PBEsol with ACBN0's U's run on rhombohedral Co3AlO6 (No. 146) finished: average ACBN0 Hubbard U on the p orbitals of the most electronegative anion = 6.5 eV
a model fitted to full electron-phonon transport (PBEsol, on bands fitted to HSE06's, with spin-orbit coupling) run on tetragonal MgBeSn2P4 (No. 82) finished: peak n-type power factor (PF) = 18 μW/(cm K²)